Simulation summary

At the MACE-MPA-0 (machine-learned potential) level, the tetragonal CaY2Pd (1 1 0) surface [P4/mmm, #123] (5.0 Å thick film) shows a surface energy σ of 0.62 J/m^2.

At the r2SCAN level, a Zr atom occupying a Hf lattice site (3-fold site) in rhombohedral Hf8CN4 [R-3m, #166] (1-in-32 replacement) shows a lattice parameter a of 6.419 Å, a length of lattice vector c of 15.78 Å, a mean dopant–neighbour distance over the 3 closest atoms of 2.283 Å and a per-atom volume change ΔV/V0 of 0.145 %.

According to r²SCAN+rVV10, tetragonal Nb8Pb [I4/mmm, #139] has an electronic density of states near the Fermi level (within about 0.4 eV) of 0.997 states/eV per atom.

At the r2SCAN level, a neutral N vacancy (site 1 of 3) in YScN2 [C2] (36-atom cell) shows a mean outward displacement of first-shell atoms from the defect site of 0.088 Å and a max. displacement of host atoms of 0.128 Å.